Simulation summary

PET-OMat-S (machine-learned potential) gives the CsKNaP (10-10) surface in P-3m1, no. 164 (slab thickness = 13.5 Å) a surface energy of 0.31 J/m2.
LDA predicts that the Sr2CaAg3 (10-10) surface in P-3m1, no. 164 (slab thickness = 13.9 Å) (remark: doubtful: it includes the strain energy of another functional's geometry) has a surface energy of 0.90 J/m2.
optPBE-vdW gives the BaSn2O3 (001) surface in Imma, no. 74 (slab thickness = 10.3 Å) a surface energy of 0.35 J/m2.
PBEsol predicts that the Zn3Al (11-20) surface in R-3m, no. 166 (slab thickness = 4.2 Å) has a surface energy of 1.02 J/m2.
HSE06 predicts that the Pt8Ag (0001) surface in P-31m, no. 162 (slab thickness = 13.6 Å) (remark: doubtful: it includes the strain energy of another functional's geometry) has a surface energy of 1.54 J/m2.
SevenNet-l3i5 (machine-learned potential) gives the LaPTe (010) surface in Pnma, no. 62 (slab thickness = 10.1 Å) a surface energy of 0.56 J/m2.
SevenNet-0 (machine-learned potential) predicts that the FeCo2Pt3Ni2 (110) surface in P4mm, no. 99 (slab thickness = 7.6 Å) has a surface energy of 1.87 J/m2.
r²SCAN predicts that the NbIr (001) surface in P21/m, no. 11 (slab thickness = 19.5 Å) (remark: doubtful: it includes the strain energy of another functional's geometry) has a surface energy of 2.29 J/m2.
r2SCAN+D4 predicts that the LaBrI2 (010) surface in P21/m, no. 11 (slab thickness = 11.4 Å) (remark: doubtful: it includes the strain energy of another functional's geometry) has a surface energy of 0.36 J/m2.
PBEsol gives the (11-20) surface of MgCd2STe2 in P3m1 (4.4 Å film) a surface energy of 0.25 J/m2.
rigid-ion Morse (force field) predicts that the perovskite strontium tin oxide (001) surface in Pnma, no. 62 (slab thickness = 5.7 Å) (remark: doubtful) has a surface energy of 1.56 J/m2.
MS-B86bl predicts that the MgLa2Y (110) surface in P4mm, no. 99 (slab thickness = 5.2 Å) (remark: doubtful: it includes the strain energy of another functional's geometry) has a surface energy of 0.77 J/m2.